Computed values

RPBE run on germanium, nearest-neighbor C_Ge–H_i pair, at the measured lattice, charge -1, C3v symmetry finished: d(C–H) at the defect (64-atom host supercell, 1 k-point) = 1.113 angstrom
transition-state theory on rev-vdW-DF2//r2SCAN+rVV10 run on OH-terminated amorphous Ta2O5 (4.7 OH nm⁻²), reaction C4H9S* → C4H8 + S* + H* at a full inhibitor layer of butanethiol (bound by BuSH + OH* → C4H9S* + H2O; 3.1 per nm²), 1.27 nm² cell (remark: r2SCAN+rVV10 missed its lab check on layers' densities and losses; one patch of a glass that a learned potential made; the slab has a lower form) finished: log10 of the site-normalized net reaction rate in s⁻¹ at 150 °C, with competing channels neglected = -6.9, log10 of the site-normalized net reaction rate in s⁻¹ at 250 °C, with competing channels neglected = -3.1, log10 of the site-normalized net reaction rate in s⁻¹ at 350 °C, with competing channels neglected = -0.4, log10 of the site-normalized net reaction rate in s⁻¹ at 450 °C, with competing channels neglected = 1.4
r2SCAN run on Ni-doped polar orthorhombic Hf0.5Zr0.5O2 (Pca2₁) with Ni on 9.38% of cation sites and charge-compensating vacancies on 4.69% of O sites, stress-free, one quasi-random Zr15Hf14Ni3O61 cell (remark: not checked against measurements) finished: Hill average of the bulk modulus, KH = 192 GPa, polycrystalline shear modulus in the Hill approximation = 84 GPa
RPBE on rescaled PBEsol geometries run on MoSi2, step along [3-31] on the (110) surface, C11b structure, unreconstructed, one layer high, from the vicinal (4 3 -3) surface with terraces 7.9 Å wide (remark: the same calculation in r2SCAN+rVV10 missed its lab check) finished: step energy per repeat unit along the edge = 843 meV, ledge energy per unit length = 106.7 meV/Å
PBEsol run on polar orthorhombic (Pca21) HfO2 with Mo on 12.5% of the cation sites and compensating vacancies on 6.25% of the cation sites, stress-free, one quasi-random Hf26Mo4O64 cell (remark: not checked against measurements; uncertain, as one strain is very soft) finished: Hill average of the bulk modulus, KH = 142 GPa, polycrystalline shear modulus in the Hill approximation = 74 GPa
LC-ωPBE-D3(BJ)/SMD//B3LYP-D4 run on aqueous oxidation of the Si-H bond of Si(BH3⁻)(SiH3)(OH)-H (a cluster model of silicon with boron) by H2O2, 3 further explicit waters, etchant at 1 mol/L, one-step oxidation (remark: this method missed its lab check) finished: Gibbs energy change ΔG for forming the prereaction complex from the separated reactants at 25 °C = 25.8 kJ mol⁻¹, activation free energy ΔG‡ with respect to the isolated reactants for Si–H/O–O cleavage and Si–O/H–O formation with 4 H transferred at 25 °C = 165.4 kJ mol⁻¹, Gibbs free energy of the product complex relative to the separated reactants at 25 °C = -419.3 kJ mol⁻¹
optB88-vdW//rev-vdW-DF2 run on CH3CH2CHC adsorbate on Mo3Si(110), Si-terminated (remark: the same calculation in rev-vdW-DF2 missed its lab check) finished: E_form using CH4 gas and H2 gas as references = 3.12 eV
r2SCAN run on O vacancy near the interface between monoclinic HfO2(001) and amorphous SiO2, HfO2 on top, 2.2 Å into the amorphous SiO2 from interface 1, total charge 0, reaction: Si-Si + H2O → Si-OH + H-Si (remark: one path at one site in one model; a route with other bond changes is lower; an end point may not be fully relaxed; may include a change elsewhere in the stack; not checked against measurements) finished: apparent reaction barrier measured from the isolated neutral site and gaseous H2O = 1.26 eV
HISS run on wurtzite AlN [P63mc], Y on Al's site next to a vacancy of Al, net spin 2 μB at charge -1 and 1 μB at charge -2, in a metastable form at charge -2 (remark: this method missed its lab check) finished: transition level ε(-/2-) measured from the VBM = 2.90 eV, transition level ε(-/2-) measured down from the CBM = 3.71 eV
r2SCAN+rVV10 run on one adsorbed Rh atom on the bare (110) surface of NiAl (remark: this method missed its lab check on barriers) finished: adatom migration barrier for hopping in the most favorable direction = 0.486 eV
optB88-vdW//rev-vdW-DF2 run on SiHI* on Co/Si-terminated CoSi2(110) (remark: the same calculation in rev-vdW-DF2 missed its lab check) finished: formation energy w.r.t. SiH4(g) + HI(g) + H2(g) = -1.60 eV
r2SCAN-D4//ωB97X-D3(BJ) run on dissociative attachment process e + CBr2I → I⁻ + CBr2 in the gas phase (remark: not checked against measurements) finished: thermodynamic threshold energy at 0 K = -1.15 eV
PBE0-D3(BJ)//ωB97X-D3(BJ) run on vapor-phase Fe(OH) splitting into one iron atom and OH (remark: not checked against measurements; a ground state's spin is unsure) finished: BDE at 0 K = 3.51 eV
r2SCAN ΔSCF on r2SCAN+rVV10 geometries run on (0001) face of beta-Si3N4 bearing 6.0 NH2 and 6.0 NH species per square nanometre, C atom (bonded to 2 H, C and Al; one of 3 alike) of intact adsorbed AlEt3, coverage 0.67 per nm² (remark: its lab check passed, but had no case like this) finished: C 1s BE (vs. E_vac of the adsorbate-free surface, one-point calibration to experiment) = 286.98 eV
PBEsol on HSE06 geometries run on 4H-carborundum, nearest-neighbor V_Si–F_i pair, 4H polytype, charge -2, spin 1/2, on the quasi-cubic site of Si, about Cs symmetry finished: combined contribution of all carbon atoms to the net spin magnetisation = 0.88 electrons, combined contribution of all fluorine atoms to the net spin magnetisation = 0.04 electrons, combined contribution of all silicon atoms to the net spin magnetisation = 0.08 electrons
ωB97M-V//ωB97X-D3(BJ) run on gaseous MoCl(CO)4⁻, anion of: tetracarbonylchloromolybdenum finished: spin multiplicity of the lowest electronic state = 1
optB88-vdW//rev-vdW-DF2 run on reaction SiN(CH3)2* → N(CH3)2* + Si* on Si-terminated TiSi(210) (axes b < c < a) (remark: not checked against measurements) finished: ΔrE for separately adsorbed species = 0.39 eV
ωB97M-V//ωB97X-D3(BJ) run on gas-phase dissociative electron attachment e⁻ + TiF4(NHMe2) → TiF3(NHMe2) + F⁻ (remark: not checked against measurements) finished: thermodynamic threshold energy at 0 K = 1.95 eV
r2SCAN run on rhodium aluminide (100) surface [Pm-3m, #221], 17.9 Å slab, relaxed in the 1×1 cell, cut between atomic planes 1.49 Å apart, with Al outermost on one side and Rh on the other, on the side cut with Rh outermost, for the Al atom 1.26 Å below the outermost atom (remark: r2SCAN probably overstates the clean faces' magnetism) finished: outward displacement from the ideal bulk position = 0.08 angstrom, lateral atomic relaxation from the bulk-truncated position = 0.00 angstrom, q_Bader = 2.08 e, d_min(Al-Rh) = 2.455 angstrom, on-site magnetic moment m = 0.00 μB
RPBE//rev-vdW-DF2 run on CH2CCH* dissociation to CHCCH* + H* at the (111) surface of molybdenum finished: intrinsic activation energy of the surface step, from the adsorbed reactant = 0.74 eV
HISS run on threefold-coordinated Si atom (O_3≡Si•) near the interface of SiO2 on Si(001) (model 3), 3.6 Å into the amorphous SiO2 from interface 2, total charge 0, reaction: Si• + H2 → Si-H + H (remark: one path at one site in one model; the same calculation in HSE06 missed its lab check) finished: forward reaction barrier = 0.47 eV, barrier height for the reverse reaction = 0.25 eV, reaction energy (negative = exothermic) = 0.23 eV
r2SCAN-D4//ωB97X-D3(BJ) run on gas-phase TeOBr2 fragmenting into TeBr2 and atomic oxygen (remark: not checked against measurements) finished: BDE at 0 K = 3.85 eV
r2SCAN with semicore states run on amorphous GaZnO_x (Ga/Zn = 5/1), Ga atom (bonded to 5 O at 1.81 to 2.10 Å), defect-free, quenched sample 2 (remark: such values missed their lab check; a learned potential made the glass) finished: C_Q (e²qQ/h) of ⁷¹Ga = -20.9 MHz
r2SCAN+rVV10 run on freestanding (100)-oriented tetragonal Hf0.5Zr0.5O2 (P42/nmc) thin film with a thickness of 8 cation layers, indexed on a 3.6 × 3.6 × 5.2 Å cell, Hf and Zr in alternate planes, 2×1 cell, bare (remark: not checked against measurements; it may have no barrier to the lower form; only metastable) finished: interlayer separation Δz between cation planes 1 and 2 (plane 1 on the higher-vacuum-level side) = 1.611 angstrom, interlayer separation Δz between cation planes 2 and 3 (plane 1 on the higher-vacuum-level side) = 1.932 angstrom, interlayer separation Δz between cation planes 3 and 4 (plane 1 on the higher-vacuum-level side) = 1.770 angstrom, interlayer separation Δz between cation planes 4 and 5 (plane 1 on the higher-vacuum-level side) = 1.846 angstrom, interlayer separation Δz between cation planes 5 and 6 (plane 1 on the higher-vacuum-level side) = 1.762 angstrom, interlayer separation Δz between cation planes 6 and 7 (plane 1 on the higher-vacuum-level side) = 1.937 angstrom
r2SCAN run on copper, vacancy-mediated vanadium diffusion on the Cu sublattice, path: the lowest for long-range travel (remark: the same calculation in PBEsol missed its lab check) finished: lowest principal value of the elastic dipole difference, saddle point minus orientation-averaged ground state (positive = expansive) = -1.3 eV, second-largest eigenvalue of the migration dipole tensor P_sad − ⟨Pgs⟩, ground state averaged over its orientations, positive sign for dilation = 0.6 eV, largest eigenvalue of ΔPij = Pij(saddle) − ⟨Pij(ground state)⟩ averaged over orientations (positive for lattice expansion) = 5.9 eV
r2SCAN run on amorphous In-Zn oxide (In:Zn = 1:2), In atom (bonded to 6 O; 3.65 Å from the defect) at interstitial H (charge -1; as H on metal; nearest metals In at 1.9 Å, In at 1.9 Å, In at 3.1 Å, Zn at 3.1 Å and Zn at 3.2 Å) (remark: such values missed their lab check, which had only other elements; a learned potential made the glass; usually not the lowest form at this charge; the sign means little, as η is near 1) finished: ¹¹⁵In quadrupolar coupling constant C_Q = 105 MHz, quadrupolar asymmetry parameter ηQ = 0.92
RPBE//r2SCAN+rVV10 run on α-cristobalite SiO2(101) with 4.9 single Si-OH groups per nm², reaction Hf-O-H* + ZrCl4 → Hf-O-ZrCl3* + HCl (next cycle's ligand exchange; following O-H* + HfCl4 → O-HfCl3* + HCl and then O-HfCl3* + H2O → O-HfCl2(OH)* + HCl and then O-HfCl2(OH)* + H2O → O-HfCl(OH)2* + HCl and then O-HfCl(OH)2* + H2O → O-Hf(OH)3* + HCl; the grafted Hf is bonded to one O and one OH of the surface), 1.63 nm² cell (remark: not checked against measurements) finished: reaction energy ΔE, separated reactants → separated products = 0.10 eV, E(separated products, best site found) − E(separated reactants) = 0.00 eV, reaction energy to the adsorbed product state, referenced to the separated reactants, before desorption = 0.44 eV, E_des (product) = -0.33 eV
G0W0@r2SCAN + r2SCAN relaxation energies run on zinc blende boron monoarsenide, P_B center (remark: not converged with the cell's size; not checked against measurements) finished: transition level ε(2+/+) measured from the VBM = 1.00 eV, transition level ε(+/0) measured from the VBM = 1.57 eV
r2SCAN run on amorphous InGaZnO4, O atom (bonded to 2 Ga and 2 Zn; 3.23 Å from the defect) at interstitial H (charge -1; as a hydroxyl; nearest metals Zn at 2.4 Å, In at 2.6 Å, In at 2.6 Å, Zn at 2.8 Å and In at 3.2 Å) (remark: not checked against measurements; a learned potential made the glass; it may ionize in a larger cell; metals trap two of the electrons, and in HSE06 such forms are almost never as stable as charge +1; includes a lasting rearrangement of the glass; without the cell's charged background, about 0.2 eV higher per unit of positive charge; with the core hole its sign may differ) finished: initial-state chemical shift of the O 1s binding energy from its mean in the defect-free film = -0.04 eV, O 1s binding energy shift without final-state effects, relative to the same atom in the absence of the defect = 0.06 eV
r2SCAN-D4//ωB97X-D3(BJ) run on gas-phase dissociative electron attachment e⁻ + Hf(MeCp)Me → Hf(MeCp)⁻ + CH3 (remark: not checked against measurements; a ground state's spin is unsure) finished: thermodynamic threshold energy at 0 K = 2.47 eV
r2SCAN+rVV10 run on α-PbO2-type TiO2 co-doped with 1 Sc on Ti sites and 1 F on O sites in 16 formula units, lowest arrangement found, stress-free, space group P1 (remark: not checked against measurements; the α-PbO2-type cell's phonons weren't tested) finished: min. lattice const. = 4.552 angstrom, intermediate lattice parameter = 4.911 angstrom, longest unit-cell edge = 5.512 angstrom, formula-unit volume = 30.80 Å3, maximum displacement from an ideal lattice site = 0.19 angstrom
r2SCAN run on tetragonal (P42/nmc) phase of Hf0.25Zr0.75O2 doped with Sr on 3.12% of cation sites, with 1.56% of the O sites vacant for charge compensation, stress-free, one quasi-random Zr24Hf7SrO63 cell (remark: not checked against measurements; the tetragonal cell is distorted, and is tetragonal only on average) finished: smallest of the three pseudocubic lattice parameters = 5.110 angstrom, intermediate pseudocubic lattice parameter = 5.112 angstrom, longest cell edge in the pseudocubic setting = 5.203 angstrom